DFT results

AlCl3* dissociation to AlCl2* + Cl* on the RhAl(110) surface exposing both Al and Rh / rev-vdW-DF2 (remark: it probably has a faster way to split) / Al-Cl distance in the transition state (breaking bond): 2.92 Å / magnitude of the transition state's imaginary frequency (rigid slab): 7 cm-1 / net Bader charge on the adsorbate in the transition state: -0.14 e / zero-point correction to the forward barrier: -0.01 eV
Ce dopant on the Hf site at the 180° (100) domain wall in orthorhombic Pca2_1 Hf0.5Zr0.5O2, with the tetragonal pattern reversed and the polar layers in register, cations ordered in planes that alternate along c, charge 0, defect at (0, 0, 0) of the non-polar parent's cell, one defect per 51 Å² of wall, wall moving with oxygen crossing the cation plane / r2SCAN+rVV10 (remark: not checked against measurements; the wall slides freely from some places) / highest overall climb for the wall to pass the defect (easier direction): 0.367 eV / highest overall climb for the wall to pass the defect (harder direction): 0.414 eV
H at the coincidence interface of Rh(111) with N-terminated TiN(111), most stable interstitial site, one solute atom per 1.00 nm², matched at 16:13 surface cells, rotated by 13.9°, TiN strained by -0.4% and -0.4% / r2SCAN (remark: not checked against measurements; an idealized interface, with no sites tried inside the TiN) / segregation energy from an interstitial site in bulk Rh (negative if bound): -0.03 eV
Ge(111), with one Cl on each top Ge atom, etch step Cl2(g) → Cl (near the surface, with no covalent bond to it) + Cl (on its neighbour Ge), with the surface's Ge-Ge parted (the first reaction of Cl2 near the Ge-Ge back bond of (*Ge)3GeCl), 1.25 nm² cell / r2SCAN+rVV10 (remark: its electronic state is in doubt) / zero-point correction to the activation barrier (from the adsorbed state): -0.02 eV / zero-point correction to the transition-state energy (relative to the separated reactants): -0.01 eV / zero-point correction to the reaction energy (from the separated reactants to the product): 0.00 eV
bare W(110) surface, reaction Hf(NMe2)4 → C8H23HfN4* + H* (by C-H scission; Hf(NMe2)4 = tetrakis(dimethylamido)hafnium) at a full inhibitor layer of ethanol (bound by EtOH → C2H5O* + ½ H2; 6.7 per nm²), 10 Pa gas pressure, 1.48 nm² cell / transition-state theory on rev-vdW-DF2//r2SCAN+rVV10 (remark: not checked against measurements; a product has no bond to the surface, and might desorb; an unconfirmed saddle; its electronic state is in doubt; the inhibitors move aside, over an unknown barrier; with estimated vibrations) / log10 of the reverse rate constant in s⁻¹ (250 °C): 1.1
gaseous GeF2Br⁺, singlet, cation of: bromodifluorogermyl radical / ωB97X-D3(BJ) / Ge-F distance (center to ligand): 1.665 Å / Ge-Br distance: 2.158 Å / Br-Ge-F angle: 124 degrees / F-Ge-F angle: 112 degrees
mixed H/F-terminated Si(110), made from the one-H-per-top-Si-atom surface by replacing 2.4 H per nm² with F, 1.25 nm^2 surface supercell / r2SCAN+rVV10 / mean Bader charge (added F bonded to 1 Si): -0.88 e / mean F-Si bond length (added F bonded to 1 Si): 1.618 Å
TaC [Fm-3m], randomly placed Ta vacancies, 12.0 per 100 lattice sites, or 24% of the Ta sites / PBEsol (remark: some light atoms bonded to each other) / shortest distance from Ta to the nearest Ta: 2.96 Å / shortest distance from Ta to the nearest C: 1.95 Å / shortest distance from C to the nearest C: 1.29 Å
cubic MgO (magnesium monoxide) [#225], Mg primary knock-on atom (PKA), struck atom bonded to 6 O, 61.6 eV transferred, single event, 184 atoms per cell, 0 K, initial momentum along [0.39 -0.47 -1], 32° off the direction to a bonded atom, O lying 1.8 Å downrange at a lateral offset of 1.1 Å / r2SCAN molecular dynamics / kinetic energy of the struck atom (at 386.31 fs): 0.07 eV / kinetic energy of the struck atom (at 576.9 fs): 0.07 eV
gas-phase reaction AlCpCl2 → AlCpCl + Cl / CCSD(T)//PBE0-D3(BJ) (remark: not checked against measurements) / bond dissociation enthalpy at 298 K: 468.3 kJ/mol
Σ31 (7-32)[11-2] symmetric tilt grain boundary in fcc Rh / PBEsol (remark: the same calculation in r2SCAN missed its lab check) / grain boundary energy: 1.471 J/m²
α-aluminum(III) oxide [#167], Fe interstitial, charge +1, spin 3/2, about Ci symmetry, nucleus: Fe with 6 O at 2.06 to 2.08 Å and 2 Al at 2.19 Å, part of the defect and with the most spin / r2SCAN on HSE06 geometries (remark: transition-metal guests' couplings missed their lab check; the orbital term is left out, and may be large) / isotropic ⁵⁷Fe hyperfine coupling a: -19.7 MHz / axial ⁵⁷Fe hyperfine coupling b (A∥ = a + 2b): -5.13 MHz
reaction Mo(N(CH3)2)* + O* → Mo(CH3NCH2)* + OH* on Mo(110) / harmonic transition-state theory on rev-vdW-DF2 (remark: this method missed its lab check on barriers) / log10 of the forward rate constant in s⁻¹ (200 °C, per site at unit coverages): -1.7 / log10 of the forward rate constant in s⁻¹ (300 °C, per site at unit coverages): 0.7 / log10 of the forward rate constant in s⁻¹ (400 °C, per site at unit coverages): 2.5 / log10 of the backward rate constant in s⁻¹ (300 °C, per site at unit coverages): 3.8
pristine Ru(0001), B atom (bonded to 3 H, and to 3 Ru of the surface) of intact adsorbed BH3, adsorbed at a surface density of 0.99 × 10¹⁴ per cm² / r2SCAN ΔSCF on r2SCAN+rVV10 geometries (remark: not checked against measurements) / core-level B 1s binding-energy shift (relative to B bonded to 3 H in gaseous BH3, after adding the adsorbate-free surface's work function): -4.02 eV / initial-state part of the B 1s shift (relative to B bonded to 3 H in gaseous BH3, after adding the adsorbate-free surface's work function): 1.20 eV / final-state (screening) part of the B 1s shift (relative to B bonded to 3 H in gaseous BH3, after adding the adsorbate-free surface's work function): -5.22 eV
gas-phase reaction C6H6 → cyclo[CCCHCHCHCH] + H2 / rev-vdW-DF2//PBE0-D3(BJ) (remark: not checked against measurements) / reaction enthalpy at 298 K: 364.7 kJ/mol
clean Si0.75Ge0.25(001)-(2×1) surface of a layer commensurate with the silicon lattice (−1.0% in-plane strain), reaction PH3(g) → PH2* + H* (dissociative adsorption) at the two atoms of one dimer (bare Si and bare Si), periodic surface cell, 2.36 nm² / RPBE//r2SCAN+rVV10 (remark: r2SCAN+rVV10 missed its lab check on barriers; one random arrangement of the alloy) / activation barrier (from the adsorbed state): 0.81 eV / transition-state energy (relative to the separated reactants): 0.05 eV / reverse barrier: 1.72 eV